Simulation summary

| Formula | System | Theory | Remark | log10 of the pseudo-first-order rate constant (s⁻¹) for reaction of a free site with the gas at 1 Torr and 300 °C | log10 of the pseudo-first-order rate constant (s⁻¹) for reaction of a free site with the gas at 1 Torr and 400 °C | log10 of the first-order rate constant in s⁻¹ for barrier crossing from the adsorbed state at 100 °C | log10 of the first-order rate constant in s⁻¹ for barrier crossing from the adsorbed state at 200 °C | log10 of the first-order rate constant in s⁻¹ for barrier crossing from the adsorbed state at 300 °C | log10 of the first-order rate constant in s⁻¹ for barrier crossing from the adsorbed state at 400 °C |
|---|---|---|---|---|---|---|---|---|---|
| hydroxylated monoclinic ZrO2(-111), with 4.5 bridging OH per nm² | reaction O-Zr(NEt2)3* + H2O → O-Zr(NEt2)2(OH)* + HNEt2 (co-reactant's ligand exchange; following O-H* + Zr(NEt2)4 → O-Zr(NEt2)3* + HNEt2; the grafted Zr is bonded to two O of the surface), 1.33 nm² cell | transition-state theory on RPBE//r²SCAN+rVV10 | r2SCAN+rVV10 missed its lab check on barriers; the barrier may be largely the molecule's release from another site | -3.1 | -2.3 | -0.6 | 2.3 | 4.1 | 5.5 |